Simulation summary

crystal, symmetry, system, theory, remark, result
Mg3Ga3Si2TaO14, #150, -, r2SCAN, -, ΔE_f -2.7 eV/atom
NaBiZr2O6, #146, -, SevenNet-0 (machine-learned potential), -, second-order elastic constant C44 52.24 GPa; isotropic Poisson ratio (VRH) 0.268; longitudinal sound velocity v_l (polycrystalline) 5.311 km s⁻¹; transverse elastic wave velocity in the polycrystal 2.990 km s⁻¹; elastic Debye temperature θ_D 409.4 K
potassium nitrite, #8, -, MS-B86bl, -, calculated minimum vertical band gap 3.062 eV
NaInSnF6, P312, +0.5% biaxial strain in the (0001) plane, PBEsol, without LO-TO splitting, highest-frequency Γ mode without LO–TO splitting 518 cm^-1